| Formula | Symmetry | System | Method | Remark | Largest on-site spin moment [Bohr magnetons] |
|---|---|---|---|---|---|
| SbFeO3 | Pnma | - | hybrid DFT (HSE06) | not the ground state | 4.213 |
| LuFe2CoC | P4/mmm | on the lattice of ScFe2CoC | rVV10 | doubtful: the result may owe much to the strain of another method's geometry | 0.789 |
| CoPt2Al2 | Imm2 | on the lattice of CoAg2Al2 | DFT (r2SCAN) | - | 1.669 |
| Lu2NiO4 | Fmmm | - | DFT (r2SCAN) | - | 1.503 |
| UNCl (uranium nitride chloride) | P4/nmm | +3% uniaxial strain along [001], other dimensions held | HISS | - | 1.595 |
| VOF2 (vanadium(IV) oxyfluoride) | Imm2 | spins up-up-down-down | r²SCAN+D3(BJ) | - | 1.061 |
| BaCaMnZn2As2O2 | I4mm | - | hybrid DFT (HSE06) | doubtful: the k-mesh, or the interpolation on it, may be too coarse | 4.435 |
| SrV2MoO8 | C2/m | -0.75% biaxial strain in the (010) plane | hybrid DFT (HSE06) | - | 1.517 |
| Hf3MnPd12 | P4/mmm | +1.5% shear strain between [001] and [110] | DFT (r2SCAN) | doubtful: the result may have an error that comes from the set-up or the analysis | 4.361 |
| C10H24N2NiO6 | C2 | at 2 GPa | vdW-DF-cx | - | 1.565 |
| Pu2O2Te | P-3m1 | - | HSE12s | - | 4.346 |
| Li3NiO2 | P42/mnm | - | mBEEF | - | 0.885 |
| Cd4MnS4Se | I-4 | spins alternating (101) planes | hybrid DFT (HSE06) | - | 4.465 |
| Y2CoAuO6 | R-3 | - | DFT (r2SCAN) | doubtful | 0.655 |
| Ba6Cu5O15 | R32 | - | hybrid DFT (HSE06) | - | 0.943 |
| CoFeBi2O8 | Cmmm | +0.75% biaxial strain in the (100) plane | hybrid DFT (HSE06) | - | 2.453 |